Compound, System, Method, Remark, Result
AlN(0001) slab in which three of every four top aluminum atoms carry NH2 and the fourth carries NH3, "reaction Ru(acac)2(CO)2 → Ru(acac)2(CO)* + CO (Ru(acac)2(CO)2 = bis(acetylacetonato)dicarbonylruthenium), 1.00 nm² periodic slab model", HSE06-D3(BJ)//r²SCAN+rVV10, not checked against measurements; the polar slab has an unscreened field, "ΔE_rxn (separated reactants → adsorbed products) -0.01 eV; ΔE, separated reactants → separated products 0.22 eV; reaction energy for desorption of the gaseous product 0.23 eV"
reaction Ni(Me-amd)* → Ni(CH3NC(CH3)NCH2)* + H* on Ni-terminated δ-Ni2Si(100) (axes b < a < c), "Me-amd: N,N'-dimethylacetamidinate", r²SCAN+rVV10//rev-vdW-DF2, this method puts whole depositions too far uphill, reaction energy with each species adsorbed separately 0.26 eV
Si(110):H (1 H per top Si), "etch step (*Si)(*SiH)2SiH + Cl2(g) → (*Si)(*SiH)2SiCl + HCl(g) (Cl2 replacing H), lateral cell size: 1.25 nm²", r²SCAN+rVV10, not checked against measurements, E(separated products) − E(separated reactants) -2.76 eV
organosilica glass (SiCOH) with Si:CH3 = 3:1 (model composition Si30C10O55H30), "reaction Si-O + H2O → Si-OH + H-O of one molecule with one Si-O bond, at one Si–O–Si linkage of 124°, 1.64 Å breaking bond selected for a low-energy saddle point, target Si bonded to 3 O and 1 C, leaving O to 2 Si", rev-vdW-DF2 on r²SCAN+rVV10 geometries, the same calculation in r2SCAN+rVV10 missed its lab check on reaction energies; the glass is a bond-switching model, E(product) − E(empty glass) − E(free molecule) -0.14 eV